Relaxed structures from a DFT study of the reaction F* + H* → HF(g) (recombinative desorption) at two neighbouring top atoms (Si-F and Si-H) on otherwise H-covered 4H-SiC(0001)

They can include metastable forms, forms that only their symmetry keeps from distorting, and reference structures, such as a clean host or a free molecule. Many lattices were held, and may come from another functional. Learned potentials proposed many of the starting structures, and made any amorphous part.

A slab (48 C, 1 F, 23 H and 48 Si atoms), relaxed in r2SCAN+rVV10 with the first 36 atoms held:
120
Lattice="10.6518 0 0 -5.3259 9.2247 0 0 0 22.5" pbc="T T F"
H 1.775 0 6
H 7.101 0 6
H -0.888 1.538 6
H 4.438 1.538 6
H 1.775 3.075 6
H 7.101 3.075 6
H -0.888 4.612 6
H 4.438 4.612 6
H -3.551 6.15 6
H 1.775 6.15 6
H -0.888 7.687 6
H 4.438 7.687 6
C 1.775 0 7.08
C 7.101 0 7.08
C -0.888 1.538 7.08
C 4.438 1.538 7.08
C 1.775 3.075 7.08
C 7.101 3.075 7.08
C -0.888 4.612 7.08
C 4.438 4.612 7.08
C -3.551 6.15 7.08
C 1.775 6.15 7.08
C -0.888 7.687 7.08
C 4.438 7.687 7.08
Si 3.551 0 7.707
Si 8.877 0 7.707
Si 0.888 1.538 7.707
Si 6.213 1.538 7.707
Si -1.775 3.075 7.707
Si 3.551 3.075 7.707
Si 0.888 4.612 7.707
Si 6.213 4.612 7.707
Si -1.775 6.15 7.707
Si 3.551 6.15 7.707
Si -4.438 7.687 7.707
Si 0.888 7.687 7.707
C 3.551 0 9.59
C 8.877 0 9.59
C 0.888 1.538 9.59
C 6.213 1.538 9.59
C -1.775 3.075 9.59
C 3.55 3.075 9.59
C 0.888 4.612 9.59
C 6.213 4.612 9.59
C -1.775 6.15 9.59
C 3.551 6.15 9.59
C -4.438 7.687 9.59
C 0.888 7.687 9.59
Si 0 0 10.224
Si 5.326 0 10.224
Si 2.663 1.537 10.224
Si 7.989 1.538 10.224
Si 0 3.075 10.224
Si 5.325 3.075 10.224
Si -2.663 4.612 10.224
Si 2.663 4.613 10.224
Si 0 6.149 10.224
Si 5.326 6.15 10.224
Si -2.663 7.687 10.224
Si 2.663 7.687 10.224
C 0 0 12.115
C 5.326 -0.001 12.114
C 2.663 1.537 12.115
C 7.989 1.537 12.114
C 0 3.075 12.115
C 5.325 3.075 12.115
C -2.663 4.612 12.114
C 2.663 4.612 12.115
C 0 6.149 12.115
C 5.326 6.15 12.114
C -2.663 7.687 12.114
C 2.663 7.687 12.114
Si 3.551 -0.001 12.743
Si 8.876 0 12.742
Si 0.887 1.537 12.742
Si 6.213 1.537 12.742
Si -1.776 3.075 12.743
Si 3.551 3.075 12.742
Si 0.888 4.613 12.741
Si 6.213 4.613 12.742
Si -1.776 6.149 12.742
Si 3.551 6.15 12.743
Si -4.438 7.687 12.742
Si 0.888 7.687 12.742
C 3.551 -0.001 14.627
C 8.877 0.001 14.625
C 0.89 1.542 14.632
C 6.212 1.538 14.625
C -1.776 3.075 14.627
C 3.546 3.075 14.632
C 0.89 4.608 14.632
C 6.213 4.612 14.626
C -1.775 6.149 14.625
C 3.551 6.151 14.627
C -4.438 7.688 14.626
C 0.888 7.687 14.626
Si 7.101 0 15.245
Si 9.761 1.538 15.25
Si 1.775 3.075 15.212
Si 7.1 3.075 15.246
Si -0.891 4.612 15.25
Si -3.551 6.15 15.245
Si 1.778 6.152 15.25
Si -0.887 7.686 15.246
Si 4.439 7.689 15.246
Si 4.439 1.535 15.25
Si 4.439 4.616 15.25
Si -3.549 9.223 15.25
H 7.101 0 16.735
H 4.449 1.531 16.739
H 9.753 1.531 16.738
H 7.099 3.075 16.736
H -0.899 4.619 16.738
H 4.449 4.619 16.739
H -3.55 6.15 16.736
H 1.776 6.163 16.738
H -0.887 7.686 16.736
H 4.439 7.689 16.736
H -3.55 9.212 16.739
F 1.775 3.075 16.818
